LAK on r2SCAN geometries run on amorphous Ga-Zn oxide (Ga:Zn = 1:5), O atom (bonded to 2 Ga and 1 Zn; 2.91 Å from the defect) at an O vacancy (charge 0; the missing O was bonded to 2 Ga and 1 Zn; nearest metals Ga at 1.4 Å, Ga at 1.6 Å, Zn at 1.7 Å, Zn at 3.3 Å and Zn at 3.4 Å) (remark: such values missed their lab check; a learned potential made the glass) finished: C_Q(¹⁷O) = 5.08 MHz
HISS run on near-interface dangling-bond defect on a Si atom bonded to two other Si atoms and one O, in La-doped HfO₂/SiO₂ on (001) silicon, 0.4 Å into the Si from interface 4, the lower (001) face of Si against SiO2, total charge 0, reaction: Si• + H2 → Si-H + H (remark: one path at one site in one model; the released atom ends up bonded, not free; the same calculation in HSE06 missed its lab check) finished: formation energy of the initial state from the neutral dangling bond and gas-phase H₂ = -0.01 eV, E_TS − E(DB⁰) − E(H₂, gas) = 1.03 eV, final-state energy on the reaction path, measured from the unreacted neutral dangling bond and isolated H₂ = -0.70 eV, E(separated products) − E(separated reactants) = 0.81 eV
r2SCAN+rVV10 run on HNEt2 adsorbed on bare Cu(111), adsorbed without dissociation, 1.14/nm² finished: deformation energy of the substrate = 0.10 eV, adsorbate deformation energy = 0.13 eV, interaction energy (E_int) of the distorted fragments, adsorbate and surface = -1.32 eV, nonlocal vdW term of the adsorption energy = -0.45 eV
transition-state theory on r2SCAN+rVV10 run on bare W(110) surface, reaction [S]* + MoCp2H2 → H* + [S]MoH(C5H5)2* (MoCp2H2 = bis(cyclopentadienyl)dihydridomolybdenum) at a full inhibitor layer of butanethiol (bound by BuSH → C4H9* + S* + ½ H2; 2.7 per nm²), 1.48 nm² supercell, gas pressure 10 Pa (remark: not checked against measurements; a spectator ligand has slipped on or left its metal; with estimated vibrations) finished: log10 of the first-order pre-exponential factor for reaction of the adsorbed species in s⁻¹ at 250 °C = 12.2, log k (base 10, k in s⁻¹) for the surface reaction from the adsorbed state at 250 °C = -14.6
transition-state theory on RPBE//r2SCAN+rVV10 run on otherwise H-saturated Si(110), reaction H2Se(g) → SeH* + H* (dissociative adsorption) at two bonded surface atoms (bare Si and bare Si), in-plane supercell area 1.25 nm² (remark: r2SCAN+rVV10 missed its lab check on barriers) finished: log10 of the reaction rate per free site in s⁻¹ from the gas at 1 Torr and 1000 °C = 2.6
ωB97M-V//r2SCAN+rVV10 run on amorphous Al₂O₃ surface bearing 7.2 OH groups per nm², reaction O-H* + Hf(MeCp)2Me(OMe) → O-Hf(MeCp)2Me* + MeOH (Hf(MeCp)2Me(OMe) = methoxo(methyl)bis(methylcyclopentadienyl)hafnium), in-plane cell area 2.22 nm² (remark: r2SCAN+rVV10 missed its lab check on barriers; a lower path may exist; one patch of a glass that a learned potential made; the slab has a lower form) finished: ΔE_TS (vs. separated reactants) = -0.78 eV
DFT-PBEsol run on a single Ru adatom at a close-packed step of Ir(100) (remark: the same calculation in r2SCAN+rVV10 missed its lab check on barriers; functionals disagree on its spin) finished: migration barrier on the upper terrace, by hopping = 1.107 eV, hopping activation energy along the base of the step = 1.117 eV, interlayer hopping barrier E_a, upper step edge → lower terrace = 1.595 eV, saddle-point energy for hopping down the step relative to the terrace-diffusion saddle point = 0.518 eV, E_ex for descent of the step (from the upper edge) = 1.297 eV, step-edge (Ehrlich–Schwoebel) barrier for interlayer exchange, descent saddle minus terrace saddle = 0.221 eV
HSE06 on r2SCAN+rVV10 geometries run on monoclinic HfO₂ (space group P21/c) with 12.5% Ce on the cation sublattice, the dopants stacked plane by plane in adjacent cation planes perpendicular to the c axis of the polar phase, Hf₂₈Ce₄O₆₄ supercell, zero stress (remark: not checked against measurements) finished: ΔE vs. Pca2_1 = -41.4 meV per formula unit
RPBE//rev-vdW-DF2 run on Langmuir–Hinshelwood reaction of Ta(CH₃)(NH)Cl₂* with H* yielding Ta(NH)Cl₂* and CH₄* on N-terminated epsilon-TaN(101̄1) (remark: the barrier may be far too high, as the path may not begin at the reactant's lowest pose) finished: E_a relative to separately adsorbed reactants = 1.50 eV
DFT-r2SCAN run on molybdenum interstitial in amorphous AlN, total cell charge +2, mean over cells of the lowest-energy site (remark: this method missed its lab check; a learned potential made the glass) finished: shortest Mo–X distance (X = any atom) = 1.85 Å
DFT-r2SCAN run on Cl on O's site in amorphous In-Ga-Zn oxide (In:Ga:Zn = 1:1:2), at an O site originally bonded to Zn at 1.98 Å, In at 2.11 Å, Zn at 2.13 Å, In at 2.21 Å, Fermi level at the conduction band minimum, against ½Cl2 and ½O2 (remark: a learned potential made the glass; not checked against measurements; one site in one model; in a larger cell the conduction band may take its electrons) finished: ΔE_f (charge -1) = 4.51 eV
DFT-r2SCAN run on a-InGaZnO (In:Ga:Zn = 2:1:1), O atom (bonded to 3 In and 1 Zn; 3.84 Å from the defect) at interstitial H (charge -1; as a hydroxyl; nearest metals Zn at 2.5 Å, Zn at 2.6 Å, In at 2.6 Å, In at 2.8 Å and Ga at 2.8 Å) (remark: such values missed their lab check; a learned potential made the glass; metals trap two of the electrons, and in HSE06 such forms are almost never as stable as charge +1; includes a lasting rearrangement of the glass) finished: C_Q(¹⁷O) = -1.39 MHz, quadrupolar asymmetry parameter η_Q = 0.31